Calculated properties

Q: What does TM give for a Ta-on-vanadium substitution (Ta_V) in L10 VIr (sublattice concentration 1/16)?
A: The electronic DOS in a window of about ±0.4 eV centered on the Fermi energy is 1.018 states/eV per atom.

Task: estimate the r2SCAN+SOC result for Mo substituting for W in Nb4WC2N3 (P-6m2) (1 in 4).
Answer: electronic DOS in a window of about ±0.4 eV centered on the Fermi energy 0.325 states/eV per atom

Q: What does DFT-PBEsol give for tetragonal TiGaAl (#141)?
A: The electronic DOS in a window of about ±0.4 eV centered on the Fermi energy is 0.444 states/eV per atom.

Q: What does DFT-HSE06 give for orthorhombic Pt₂PdAl (#69)?
A: The electronic DOS in a window of about ±0.4 eV centered on the Fermi energy is 0.411 states/eV per atom.